Simulation summary

According to PBE, In5PSb4 (space group R3m) (-0.75% uniaxial strain along [0001]) has an elastic strain energy of 0.413 meV atom⁻¹ and a uniaxial tensile stress (negative in compression) of -0.505 GPa.
According to PET-MAD-S 1.6 (machine-learned potential), rhombohedral Na2Nb3S6 (space group #155) (uniaxial [0001] strain of +1%) has an elastic strain energy of 0.584 meV atom⁻¹ and a uniaxial tensile stress (negative in compression) of 0.941 GPa.
At the PBE level, a freestanding sheet of HfZrS2Se2 (biaxially strained in plane by +1%) shows an elastic strain energy of 2.001 meV atom⁻¹ and an average in-plane stress (tensile positive) of 0.830 N/m.
According to PBEsol, tetragonal Cu2GaAlTe4 (space group #82) (biaxially strained by +1% in the (001) plane, cell otherwise fixed) has an elastic strain energy of 1.926 meV atom⁻¹ and a mean biaxial stress (tension positive) of 1.188 GPa.
According to r²SCAN, rhombohedral AuIn2Sn2Sb (space group #160) (biaxially strained by +1.2% in the (0001) plane) (remark: doubtful) has an elastic strain energy of 1.795 meV atom⁻¹.
At the PET-OMAD-S (machine-learned potential) level, monoclinic lithium metaniobate (LiNbO3) (space group #14) (uniaxial [100] strain of -2.25%, laterally clamped) shows an elastic strain energy of 1.613 meV atom⁻¹ and a uniaxial tensile stress (negative in compression) of -1.879 GPa.
At the PET-OMat-S (machine-learned potential) level, monoclinic Ga5AlP3As3 (space group #8) (uniaxial [100] strain of +2%) shows an elastic strain energy of 2.363 meV atom⁻¹ and a uniaxial tensile stress (negative in compression) of 1.740 GPa.
According to PBEsol, InGaSb2 (space group P3m1) (-4.5% uniaxial strain along [0001]) has an elastic strain energy of 17.79 meV atom⁻¹ and a uniaxial tensile stress (negative in compression) of -3.972 GPa.
According to MACE-MPA-0 (machine-learned potential), tetragonal Cs2PdI6 (space group #139) (biaxially strained by +1% in the (001) plane, cell otherwise fixed) has an elastic strain energy of 0.677 meV atom⁻¹ and a mean biaxial stress (tension positive) of 0.229 GPa.
According to MACE-MPA-0 (machine-learned potential), PtCu2Al3 (space group P4/mmm) (+2.25% shear strain between [001] and [100]) has an elastic strain energy of 1.678 meV atom⁻¹ and a shearing stress of 1.740 GPa.
According to PET-OMat-S (machine-learned potential), monoclinic HfTi7Si8 (space group #6) (biaxially strained by -3% in the (001) plane) has an elastic strain energy of 23.83 meV atom⁻¹ and a mean biaxial stress (tension positive) of -8.571 GPa.
At the GFN1-xTB (tight binding) level, monoclinic InGaN2 (space group #8) (uniaxial [100] strain of -1.6%) shows an elastic strain energy of 1.152 meV atom⁻¹ and a uniaxial tensile stress (negative in compression) of -1.585 GPa.
At the PET-MAD-S 1.6+D3(BJ) (machine-learned potential) level, monoclinic aluminum trichloride (AlCl3) (space group #12) (biaxially strained by -1.5% in the (001) plane) shows an elastic strain energy of 3.446 meV atom⁻¹ and a mean biaxial stress (tension positive) of -1.722 GPa.
At the LDA level, orthorhombic Cd2ZnSTe2 (space group #44) (biaxially strained by +2% in the (001) plane) shows an elastic strain energy of 3.447 meV atom⁻¹ and a mean biaxial stress (tension positive) of 1.038 GPa.
According to PBEsol, orthorhombic Ba4Ti2PtO10 (space group #64) (uniaxial [010] strain of +1%) has an elastic strain energy of 0.532 meV atom⁻¹ and a uniaxial tensile stress (negative in compression) of 1.162 GPa.
According to PET-OMAD-S (machine-learned potential), Nb4CN2 (space group I4/mmm) (+1.5% biaxial strain in the (001) plane, other dimensions held) has an elastic strain energy of 10.39 meV atom⁻¹ and a mean biaxial stress (tension positive) of 8.914 GPa.
According to Stillinger-Weber (force field), trigonal Zn3S2Te (space group #156) (biaxially strained by -2% in the (0001) plane) has an elastic strain energy of 12.83 meV atom⁻¹ and a mean biaxial stress (tension positive) of -4.563 GPa.
According to PET-OMAD-S (machine-learned potential), rutile tungsten(IV) oxide (space group #136) (biaxially strained by +1.2% in the (001) plane) has an elastic strain energy of 5.858 meV atom⁻¹ and a mean biaxial stress (tension positive) of 7.141 GPa.
According to LDA, tetragonal InGaAl2N4 (space group #82) (uniaxial [100] strain of +2.4%) has an elastic strain energy of 3.369 meV atom⁻¹ and a uniaxial tensile stress (negative in compression) of 4.059 GPa.
At the MACE-MPA-0 (machine-learned potential) level, NiAs-type molybdenum mononitride (space group #194) (uniaxial [1-100] strain of +2%) shows an elastic strain energy of 6.089 meV atom⁻¹ and a uniaxial tensile stress (negative in compression) of 9.609 GPa.
According to SevenNet-0 (machine-learned potential), a freestanding sheet of germanium(II) sulfide (GeS) (biaxially strained in plane by +1%) has an elastic strain energy of 1.001 meV atom⁻¹ and an average in-plane stress (tensile positive) of 0.390 N/m.
At the GFN1-xTB (tight binding) level, orthorhombic InAl2P3 (space group #36) (biaxially strained by -1.5% in the (001) plane) shows an elastic strain energy of 4.766 meV atom⁻¹ and a mean biaxial stress (tension positive) of -2.281 GPa.
At the rigid-ion Morse (force field) level, tetragonal BaSr2Ti3O9 (space group #123) (biaxially strained by +0.8% in the (001) plane) shows an elastic strain energy of 1.167 meV atom⁻¹ and a mean biaxial stress (tension positive) of 1.870 GPa.
According to PBEsol, rhombohedral Ga3Al2Sb5 (space group #160) (uniaxial [1-100] strain of +3%) has an elastic strain energy of 6.135 meV atom⁻¹ and a uniaxial tensile stress (negative in compression) of 2.306 GPa.
According to PBE, orthorhombic InGa3AlSb5 (space group #44) (biaxially strained by -2.4% in the (001) plane) (remark: doubtful) has an elastic strain energy of 8.646 meV atom⁻¹.
At the PET-OMat-S (machine-learned potential) level, orthorhombic Na12Au2CuAgO8 (space group #38) (biaxially strained by -1% in the (001) plane) shows an elastic strain energy of 1.085 meV atom⁻¹ and a mean biaxial stress (tension positive) of -0.954 GPa.
At the MACE-MPA-0 (machine-learned potential) level, orthorhombic In6AlGaS8 (space group #38) (biaxially strained by -1.2% in the (010) plane) shows an elastic strain energy of 1.275 meV atom⁻¹ and a mean biaxial stress (tension positive) of -0.630 GPa.
At the PET-MAD-S 1.6 (machine-learned potential) level, trigonal SnSi7 (space group #156) (biaxially strained by +2% in the (0001) plane) shows an elastic strain energy of 9.708 meV atom⁻¹ and a mean biaxial stress (tension positive) of 3.428 GPa.
According to PBE, trigonal MgCd3Zn2O6 (space group #156) (+2.25% [11-20]/[1-100] shear strain) has an elastic strain energy of 0.620 meV atom⁻¹ and a shearing stress of 0.611 GPa.
According to GFN1-xTB (tight binding), tetragonal Ti2CN (space group #123) (uniaxial [100] strain of +1.6%) has an elastic strain energy of 2.470 meV atom⁻¹ and a uniaxial tensile stress (negative in compression) of 4.955 GPa.
According to PBE, monoclinic Zn2InAl3O8 (space group #8) (biaxially strained by -4.5% in the (100) plane) has an elastic strain energy of 52.48 meV atom⁻¹ and a mean biaxial stress (tension positive) of -18.46 GPa.
According to PBEsol, K2NiF4-type calcium orthosilicate (biaxially strained by -1% in the (110) plane) has an elastic strain energy of 2.950 meV atom⁻¹ and a mean biaxial stress (tension positive) of -4.150 GPa.